DFT results

isolated Sb adatom at the B-type step (triangular microfacet) on Pd(111); r²SCAN+rVV10 (remark: the slab's magnetism may be an artefact); total-energy difference, adatom at the base of the step minus adatom on the terrace -0.971 eV
isolated Ag adatom at the A-type step (square microfacet) of Ru(0001); r²SCAN+rVV10 (remark: the slab's magnetism may be an artefact); total-energy difference, adatom at the base of the step minus adatom on the terrace -0.671 eV
isolated Ru adatom at the A-type step (square microfacet) of Hf(0001); RPBE (remark: the slab's magnetism may be an artefact); total-energy difference, adatom at the base of the step minus adatom on the terrace -0.932 eV
isolated Nb adatom at the A-type step (square microfacet) of Pt(111); PBEsol (remark: the adatom is metastable, as it's lower once it enters or rearranges the surface); total-energy difference, adatom at the base of the step minus adatom on the terrace -1.610 eV